{"formula": "monoclinic ZrO2", "sg": "P21/c", "case": "W on Zr's site, charge -1, spin 3/2, about C1 symmetry, nucleus: Zr with 7 O at 2.05 to 2.27 Å, 3.18 Å from the atom with the most spin", "xc": "DD-PBE0 on HSE06 geometries", "remark": "hardly checked against measurements for such a metal; the isotropic part is numerically unsure by about 3 MHz; the isotropic part lacks core polarization", "a_iso(⁹¹Zr) [MHz]": -3.85}
{"formula": "HfZrO4", "sg": "Pc", "case": "F on O's site next to W on Hf's site, polar orthorhombic phase, Hf and Zr in alternate (001) planes, charge -1, spin 1, on the O site with 2 Hf and 1 Zr at a mean 2.11 Å, about C1 symmetry, nucleus: Zr with 7 O at 2.07 to 2.34 Å and 1 W at 2.81 Å, 2.81 Å from the atom with the most spin", "xc": "DD-PBE0 on HSE06 geometries", "remark": "hardly checked against measurements for such a metal; the isotropic part is numerically unsure by about 3 MHz; the isotropic part lacks core polarization", "a_iso(⁹¹Zr) [MHz]": -0.47}
{"formula": "zircon-type ZrSiO₄", "case": "nitrogen dopant on an oxygen site neighboring a fluorine dopant on an oxygen site, charge +1, spin 1/2, about Cs symmetry, nucleus: Zr with 6 O at 2.07 to 2.25 Å, 1 N at 2.22 Å and 1 F at 2.61 Å, 2.22 Å from the atom with the most spin", "xc": "DD-PBE0 on HSE06 geometries", "remark": "the isotropic part is numerically unsure by about 3 MHz; the isotropic part lacks core polarization", "a_iso(⁹¹Zr) [MHz]": 14.4}
{"formula": "wurtzite AlN", "case": "zirconium dopant on an aluminum site neighboring a silicon dopant on an aluminum site, charge 0, spin 1, about C1 symmetry, nucleus: Zr with 5 N at 2.12 to 2.67 Å, part of the defect and with the most spin", "xc": "PBEsol on HSE06 geometries", "remark": "hardly checked against measurements for such a metal; much of the isotropic part may be the PAW potential's error; the isotropic part is numerically unsure by about 3 MHz; the orbital term is left out, and may be large; the isotropic part lacks core polarization", "a_iso(⁹¹Zr) [MHz]": 47.5}